First-principles data

We ran r²SCAN on Zr4C3N in R-3m and found that its interband part of Im ε(ω) at a photon energy of 3 eV is 11 and its interband part of Im ε(ω) at a photon energy of 5 eV is 11.
We ran r²SCAN on Sc₈SbAs₃Te₄ in R3̄m, no. 166 and found that its interband part of Im ε(ω) at a photon energy of 0.5 eV is 7.8, its interband part of Im ε(ω) at a photon energy of 0.75 eV is 4.5, its interband part of Im ε(ω) at a photon energy of 1 eV is 5.6, its interband part of Im ε(ω) at a photon energy of 1.25 eV is 7.9, its interband part of Im ε(ω) at a photon energy of 1.5 eV is 9.0 and its interband part of Im ε(ω) at a photon energy of 2 eV is 8.3.
When Ti6GeBi2 in P-62m is calculated with r²SCAN, the interband part of Im ε(ω) at a photon energy of 3 eV is 14 and the interband part of Im ε(ω) at a photon energy of 5 eV is 10.
We ran r²SCAN on Sc2Zn3Al3 in Pm and found that its interband part of Im ε(ω) at a photon energy of 0.5 eV is 61, its interband part of Im ε(ω) at a photon energy of 0.75 eV is 36, its interband part of Im ε(ω) at a photon energy of 1 eV is 34, its interband part of Im ε(ω) at a photon energy of 1.25 eV is 32, its interband part of Im ε(ω) at a photon energy of 1.5 eV is 31 and its interband part of Im ε(ω) at a photon energy of 2 eV is 23.